DFT results

Hg2Cd2ZnTe5 (No. 119), anion: Te by r2SCAN+rVV10 => hydrolysis energy (forming H2Te) 0.52 eV per H₂O
Hg2BeTe3 (Cmc21), anion: Te by r2SCAN+rVV10 => hydrolysis energy (forming H2Te) -1.72 eV per H₂O